Computed values

Mo(cyclo[CCHCHCHCH]) adsorbed on Mo/Si-terminated tetragonal MoSi2(110) by r2SCAN+rVV10//rev-vdW-DF2 (remark: the same calculation in rev-vdW-DF2 missed its lab check) → formation energy relative to Mo(s), CH4(g) and H2(g) 6.29 eV
interstitial H in amorphous In-Ga-Mg oxide (In:Ga:Mg = 1:1:1), mean over sites, Fermi level at the conduction band minimum, against ½H2 by DD-PBE0 (remark: a learned potential made the glass; not checked against measurements) → E_form, charge state +1 0.21 eV, formation energy in charge state -1 (hydride configurations only for charge -1) 0.30 eV
atomic Ru adsorbed on Ru/Si-terminated CsCl-type RuSi(110) precovered with 12.3 Si per nm², simulation cell of 0.97 nm² in the surface plane by RPBE//rev-vdW-DF2 (remark: the same calculation in rev-vdW-DF2 missed its lab check on clean surfaces; the surface itself rearranges) → formation energy referenced to solid Ru -0.43 eV, coverage-induced change in adsorption energy from the clean surface (positive if weaker) -2.06 eV
Ni(CH3N(CH3)CH2CHN(CH3)CH3)Cl2 adsorbed on the Al-terminated NiAl(100) surface by r2SCAN+rVV10//rev-vdW-DF2 (remark: the same calculation in rev-vdW-DF2 missed its lab check; some starts fell apart, so it may be short-lived) → formation energy relative to Ni(s), CH4(g), NH3(g), HCl(g) and H2(g) 0.44 eV
CH2CH2OH(ads) on O-precovered Ru(0001) with an O areal density of 9.8 × 10^14 cm⁻², simulation cell of 1.02 nm² in the surface plane by r2SCAN+rVV10//rev-vdW-DF2 (remark: the same calculation in rev-vdW-DF2 missed its lab check on clean surfaces) → formation energy E_f with respect to gaseous CH4, H2O and H2 1.30 eV, coverage-induced change in adsorption energy from the clean surface (positive if weaker) 0.13 eV
F occupying the oxygen site in amorphous 2:2:1 In-Ga-Zn oxide, O site, pre-defect bonds to In of 2.05/2.13/2.16 Å, E_F = E_C, vs. ½F2 and ½O2 by r²SCAN (remark: a learned potential made the glass; not checked against measurements; one site in one model; includes a lasting rearrangement of the glass) → E_form, charge state -1 -0.19 eV
adsorbed CH2CN on NiSi(111) (mixed Ni/Si termination, Ni precoverage 2.6 nm⁻²), simulation cell of 1.16 nm² in the surface plane by optB88-vdW//rev-vdW-DF2 (remark: the same calculation in rev-vdW-DF2 missed its lab check on clean surfaces) → formation energy E_f with respect to gaseous CH4, NH3 and H2 2.49 eV, coverage-induced change in adsorption energy from the clean surface (positive if weaker) 0.52 eV
adsorbed CH2CCHC(CH2)O on Al/Ru-terminated RuAl(110) by rev-vdW-DF2 (remark: this method missed its lab check) → formation energy E_f with respect to gaseous CH4, H2O and H2 4.50 eV
O interstitial in amorphous In-Ga-Zn-O (In:Ga:Zn = 5:1:3), site average, E_F at the conduction-band edge, referenced to ½O2 by HSE06 (remark: a learned potential made the glass; not checked against measurements, and a related check on crystals missed) → E_form, charge state -2 -0.62 eV
B adatom on Rh(111) precovered with 23.5 B atoms per nm², simulation cell of 1.57 nm² in the surface plane by RPBE//rev-vdW-DF2 (remark: the same calculation in rev-vdW-DF2 missed its lab check on clean surfaces; the surface itself rearranges; the layer has a lower arrangement that the search missed; the search may have missed a lower arrangement of the layer) → formation energy with BH3(g) and H2(g) as reference states -1.30 eV
near-interface N vacancy in Al2SiO5/GaN(0001), 1.5 Å into the GaN from interface 1, the Ga face, (0001), of GaN against Al2SiO5, at a site bonded to 4 Ga, Fermi level at the VBM of GaN, against N2 molecules by HSE06 (remark: one site in one model; the defect moves or rebonds away from this site; not checked against measurements) → E_form(q = +1) 0.54 eV
interstitially incorporated O2 molecule in underdense amorphous InGaZnO4 (density 4.75 g cm⁻³), adjacent to a void, where the 0 charge state is a spin-triplet O2 molecule with one O coordinated to Zn at 2.42 Å and the other to no cation, E_F at the conduction band edge, with respect to gaseous O2 by r²SCAN (remark: a learned potential made the glass; not checked against measurements, and a related check on crystals missed; without dispersion; one site in one model; in a larger cell the conduction band may take its electrons) → E_form, charge state -1 -0.42 eV
adsorbed Ir(c-CCHCHCHCH)(CH2CHCHCH2) on Ir(100) by rev-vdW-DF2 (remark: this method missed its lab check; an adsorbate's ring lies on the surface, and has nearly left its metal) → formation energy relative to Ir(s), CH4(g) and H2(g) 6.30 eV
CH2(ads) on Cl-precovered Mo(110) with an Cl areal density of 8.9 × 10^14 cm⁻², simulation cell of 1.12 nm² in the surface plane by rev-vdW-DF2 (remark: this method missed its lab check on clean surfaces; the layer rearranges into a higher form than its reference, and a lower one may exist) → formation energy with CH4(g) and H2(g) as reference states 1.24 eV, coverage-induced change in adsorption energy from the clean surface (positive if weaker) 0.99 eV
Al(CH3) adsorbate on the RhAl(110) slab with mixed Al–Rh termination and a pre-existing P adlayer of 5.9 atoms/nm², simulation cell of 1.01 nm² in the surface plane by rev-vdW-DF2 (remark: this method missed its lab check on clean surfaces; the surface itself rearranges) → formation energy relative to Al(s), CH4(g) and H2(g) -0.97 eV, coverage-induced change in adsorption energy from the clean surface (positive if weaker) -0.01 eV
atomic C coadsorbed with a pre-existing O adlayer (5.9 atoms nm⁻²) on Si-terminated TaSi2(10-12), simulation cell of 1.53 nm² in the surface plane by rev-vdW-DF2 (remark: this method missed its lab check on clean surfaces; the surface itself rearranges) → formation energy with CH4(g) and H2(g) as reference states 1.48 eV, coverage-induced change in adsorption energy from the clean surface (positive if weaker) -0.39 eV
N on O's site near the interface of amorphous Al2O3 on amorphous InGaZn4O7, 2.3 Å into the amorphous Al2O3 from interface 1, at a site bonded to 4 Al, Fermi level at the VBM of amorphous InGaZn4O7, against N2 molecules and O2 molecules by r²SCAN (remark: one site in one model; includes a wider rearrangement of the stack; not converged with the cell's size; its depth differs with its charge; not checked against measurements) → E_form(q = +2) 4.09 eV
a Ga vacancy near the interface of Si3N4 on the polar faces of Al0.25Ga0.75N, 3.9 Å into the Al0.25Ga0.75N from interface 2, the N face, (000-1), of Al0.25Ga0.75N against Si3N4, at a site bonded to 4 N, Fermi level at the VBM of Al0.25Ga0.75N, against α-Ga by HISS (remark: one site in one model; a nearby site is lower; a lower state of another sort isn't counted; a hybrid's energy for a metal is a doubtful reference; not checked against measurements) → E_form(q = -1) 9.78 eV
single germanium vacancy near the boundary between SiO2 and (110) Si0.75Ge0.25 pseudomorphically strained to silicon, 4.6 Å into the Si0.75Ge0.25 from interface 2, at a site bonded to 4 Si, Fermi level at the VBM of Si0.75Ge0.25, against Ge by HISS (remark: one site in one model; a nearby site is lower; a lower state of another sort isn't counted; not checked against measurements) → E_form(q = 0) 4.25 eV
interstitial hydrogen near the interface between amorphous Al2O3 and the underlying amorphous Si3N4, amorphous Al2O3 layer, 0.5 Å away from interface 2, bonded to 1 oxygen when the charge is +1 and to 2 aluminum when it is -1, Fermi level at the top of the valence band of amorphous Si3N4, with respect to H2 molecules by HISS (remark: one site in one model; the H stays a proton, with its electrons on the stack's own atoms; not checked against measurements) → E_form(q = 0) 1.56 eV
an O vacancy near the interface of amorphous La2O3 on amorphous SiO2, 0.3 Å into the amorphous SiO2 from interface 1, at a site bonded to 2 La + 1 Si, Fermi level at the VBM of amorphous La2O3, against O2 molecules by r²SCAN (remark: one site in one model; not converged with the cell's size; not checked against measurements) → E_form(q = +2) 2.31 eV
a C vacancy near the interface of SiO2 on the polar faces of 4H-SiC, 3.1 Å into the 4H-SiC from interface 2, the C face, (000-1), of 4H-SiC against SiO2, at a site bonded to 4 Si, Fermi level at the VBM of 4H-SiC, against graphite by r²SCAN (remark: one site in one model; involves a charge that breaks a bond of the interface's own; not checked against measurements) → E_form(q = -1) 6.35 eV, E_form(q = -2) 8.81 eV
Al(CH3)3Cl* on Al/Cu-terminated η2-CuAl(001), Miller indices in the b < c < a setting by rev-vdW-DF2 (remark: this method missed its lab check) → formation energy (reference phases: Al(s), CH4(g), HCl(g), H2(g)) -0.77 eV
Ge on Si's site near the interface of pseudomorphic Si0.5Ge0.5 on Si(001), 3.4 Å into the Si from interface 1, at a site bonded to 4 Si, Fermi level at the VBM of Si0.5Ge0.5, against Ge and Si by HSE06 (remark: one site in one model; not checked against measurements) → E_form(q = 0) 0.04 eV
cyclo[CH(SiI)CHCHCHCH] adsorbed on Si/Ti-terminated Ti5Si3(0001) by optB88-vdW//rev-vdW-DF2 (remark: the same calculation in rev-vdW-DF2 missed its lab check; the program warned about an electronic state; some starts fell apart, so it may be short-lived) → energy of formation from HI(g), SiH4(g), CH4(g) and H2(g) 2.84 eV
near-interface N vacancy in SiO2/GaN(1-100), 1.7 Å into the GaN from interface 1, at a site bonded to 4 Ga, Fermi level at the VBM of GaN, against N2 molecules by r²SCAN (remark: one site in one model; the defect moves or rebonds away from this site; its rebonding leaves an atom further out short of a bond; not checked against measurements) → E_form(q = +2) 0.57 eV
cyclo[CCHCHCHCH] adsorbed on Pt(111) by rev-vdW-DF2 (remark: this method missed its lab check) → formation energy with CH4(g) and H2(g) as reference states 5.16 eV
an O vacancy near the interface of amorphous HfO2 on amorphous In2O3, 5.4 Å into the amorphous HfO2 from interface 1, at a site bonded to 2 Hf, Fermi level at the VBM of amorphous In2O3, against O2 molecules by HSE06 (remark: one site in one model; not checked against measurements) → E_form(q = +1) 3.03 eV, E_form(q = 0) 6.00 eV
CH3N(CH)CH3 adsorbed on Al/Cu-terminated θ-CuAl2(101) by optB88-vdW//rev-vdW-DF2 (remark: the same calculation in rev-vdW-DF2 missed its lab check) → formation energy E_f with respect to gaseous CH4, NH3 and H2 2.90 eV
C2 adsorbate on the CoAl(110) slab with mixed Al–Co termination and a pre-existing I adlayer of 3.3 atoms/nm², simulation cell of 0.91 nm² in the surface plane by rev-vdW-DF2 (remark: this method missed its lab check on clean surfaces) → formation energy with CH4(g) and H2(g) as reference states 3.33 eV
surface-bound SiBr2CH3 on silicon-terminated Mo5Si3(110) by rev-vdW-DF2 (remark: this method missed its lab check) → energy of formation from CH4(g), SiH4(g), HBr(g) and H2(g) -2.60 eV
nitrogen vacancy (V_N) in the vicinity of the Si3N4/Si(001) interface, 2.3 Å deep in amorphous Si3N4 measured from interface 2, site bonded to 3 Si atoms, Fermi level at the VBM of Si, N2 molecules as reservoir by r²SCAN (remark: one site in one model; includes a wider rearrangement of the stack; the carrier is trapped on other atoms nearby; its rebonding leaves an atom further out short of a bond; not checked against measurements) → E_form(q = 0) 3.56 eV